DFT results

r2SCAN on HSE06 geometries gives the Nb–vacancy complex (Nb_Hf–v_O) in monoclinic HfO2 (charge -2, spin 1/2, on the O site with 4 Hf at a mean 2.20 Å, about C1 symmetry, nucleus: Nb with 6 O at 2.08 to 2.36 Å, part of the defect and with the most spin) a net spin on the atom (in its Voronoi cell) of 0.774 electrons.